First-principles data

We ran PBEsol with the coupling to phonons on Nb$_3$GaB$_4$ in P-6m2 and found that its Sommerfeld coefficient γ is 8.69 mJ/(mol K²). When Zr3InH in Pm-3m is calculated with PBEsol with the coupling to phonons, the Sommerfeld coefficient γ is 14.86 mJ/(mol K²). When YCuPb in P6$_3$mc is calculated with PBEsol with the coupling to phonons, the Sommerfeld coefficient γ is 1.09 mJ/(mol K²). When Zr3TiN4 in R-3m is calculated with PBEsol with the coupling to phonons, the Sommerfeld coefficient γ is 11.08 mJ/(mol K²). We ran PBEsol with the coupling to phonons on hexagonal ReB2 in P63/mmc and found that its Sommerfeld coefficient γ is 1.82 mJ/(mol K²). We ran PBEsol with the coupling to phonons on BaSrGa$_4$ in P6/mmm and found that its Sommerfeld coefficient γ is 12.96 mJ/(mol K²). We ran PBEsol with the coupling to phonons on MoGaGe in Fdd2 and found that its Sommerfeld coefficient γ is 5.97 mJ/(mol K²). We ran PBEsol with the coupling to phonons on LaTh$_2$ in R-3m and found that its Sommerfeld coefficient γ is 15.04 mJ/(mol K²). When LiIrBe$_2$ in Fm-3m is calculated with PBEsol with the coupling to phonons, the Sommerfeld coefficient γ is 3.33 mJ/(mol K²). We ran PBEsol with the coupling to phonons on BaAgIn2Bi in I4mm and found that its Sommerfeld coefficient γ is 6.70 mJ/(mol K²). When RaBaSb in I4/mmm is calculated with PBEsol with the coupling to phonons, the Sommerfeld coefficient γ is 8.30 mJ/(mol K²). We ran PBEsol with the coupling to phonons on CsCl-type AgZn and found that its Sommerfeld coefficient γ is 1.56 mJ/(mol K²). We ran PBEsol with the coupling to phonons on LaNiPt$_4$ in P-6m2 and found that its Sommerfeld coefficient γ is 13.60 mJ/(mol K²). We ran PBEsol with the coupling to phonons on Mg$_3$GaN in Pm-3m and found that its Sommerfeld coefficient γ is 4.64 mJ/(mol K²). We ran PBEsol with the coupling to phonons on Ba$_2$PtGa in Amm2 and found that its Sommerfeld coefficient γ is 18.56 mJ/(mol K²). When La$_3$Th in Pm-3m is calculated with PBEsol with the coupling to phonons, the Sommerfeld coefficient γ is 60.91 mJ/(mol K²). When Li$_2$GeSi in P4/mmm is calculated with PBEsol with the coupling to phonons, the Sommerfeld coefficient γ is 4.16 mJ/(mol K²). When Hf$_2$TcH in I-4m2 is calculated with PBEsol with the coupling to phonons, the Sommerfeld coefficient γ is 10.27 mJ/(mol K²). We ran PBEsol with the coupling to phonons on Y$_2$NbRu$_3$ in P4/mmm and found that its Sommerfeld coefficient γ is 5.12 mJ/(mol K²). When ReTc$_3$ in P-6m2 is calculated with PBEsol with the coupling to phonons, the Sommerfeld coefficient γ is 11.61 mJ/(mol K²). When C15 CaAl2 in Fd-3m is calculated with PBEsol with the coupling to phonons, the Sommerfeld coefficient γ is 4.21 mJ/(mol K²). We ran PBEsol with the coupling to phonons on Ti$_2$ZnN MAX phase and found that its Sommerfeld coefficient γ is 6.89 mJ/(mol K²). When ScBeSi in P6$_3$/mmc is calculated with PBEsol with the coupling to phonons, the Sommerfeld coefficient γ is 5.19 mJ/(mol K²). We ran PBEsol with the coupling to phonons on NaMgPdH$_6$ in F-43m and found that its Sommerfeld coefficient γ is 11.47 mJ/(mol K²).